First-principles data

In2O3 (bixbyite), (111) surface, no adsorbates, ligand transfer O* + Htfac → O-H* + tfac* (tfac = trifluoroacetylacetonate), which hands tfac to a top In atom (originally bonded to 5 O), 1.78 nm² supercell by r²SCAN+rVV10 → length of the newly formed O-In bond in the product 2.33 angstrom, length of the newly formed H-O bond in the product 0.99 angstrom